r2SCAN meta-GGA gives Mg1 N2 Si1 in No. 166 (remark: doubtful: it includes the strain energy of another functional's geometry) an energy relative to the Pna21 structure of 297.3 meV/atom. DFT-LDA predicts that fluorite-type SiO₂ in No. 225 has an energy relative to the Pna21 structure of 1091 meV/atom.